zinc(II) oxide, pair made of O-site S and O-site N (SO–NO), charge 0, spin 1/2, about Cs symmetry, nucleus: Zn with 2 O at 1.95 Å, 1 N at 1.98 Å and 1 S at 2.26 Å, 1.98 Å from the atom with the most spin by DD-PBE0 on HSE06 geometries (remark: the isotropic part lacks core polarization) => isotropic hyperfine coupling constant of ⁶⁷Zn -18.3 MHz, ⁶⁷Zn anisotropic hyperfine constant b (A∥ = a + 2b) 6.41 MHz